We ran RPBE on r²SCAN geometries on Fe on Mo's site at the coherent twin boundary on (112) in Mo in Im-3m (remark: not checked against measurements) and found that its E_seg at the site nearest the fault plane, negative for binding is -0.016 eV and its E_seg at the most stable site near the fault, negative for binding is -0.211 eV. When the aqueous scission of the silicon–oxygen bond in SiF3-OSiF3 (a molecular model for SiO2) by HF in the presence of H3O⁺ (3 additional explicit water molecules, 1 M preassociated etchant, associative pathway) is calculated with ωB97M-V/SMD//B3LYP-D4 (remark: this method missed its lab check), the electronic energy ΔE of the third reaction intermediate (adduct) measured from the separated reactants is -60.5 kJ/mol, the electronic energy ΔE of transition state 4 (Si–O bond rupture) referenced to the free reactants is -46.5 kJ/mol and the electronic energy of the post-reaction complex with respect to the separated reactants is -46.4 kJ/mol.